Computed values

PET-OMAD-S (machine-learned potential) predicts that the point defect Y_Pt (next to 6 Te) in mitrofanovite Pt3Te4 (1 of 21 replaced) has a substitution energy of -0.76 eV.
TM predicts that ordered Ba0.5Sr0.5Au3Ga2 [P6/mmm, No. 191] (remark: doubtful: it includes the strain energy of another functional's geometry) has an energy of mixing from SrAu3Ga2 and BaAu3Ga2 in the P6/mmm structure of 1.910 meV/atom.
PET-OMat-S (machine-learned potential) predicts that the (11-20) facet of Ga2BP3 [P3m1, No. 156] (3.6 Å thick film) has a surface energy of 0.42 J/m2.
HSE06 gives the point defect Nb_Ti (13-fold site) in titanium indium oxide Ti9In3O2 [P-3m1, No. 164] (1 of 18 replaced) a density of states within about 0.4 eV of the Fermi level of 0.520 states/eV per atom.